the loss of one N atom from adsorbed NH2N to the Mo(111) surface, leaving NH2* and N* was studied in harmonic transition-state theory on optB88-vdW//rev-vdW-DF2 (remark: the same calculation in rev-vdW-DF2 missed its lab check on barriers; a lower minimum than the products' lies just after the saddle), where its common logarithm of the rate constant of the back reaction in s⁻¹ per site, at 300 °C and unit coverages equals -7.7.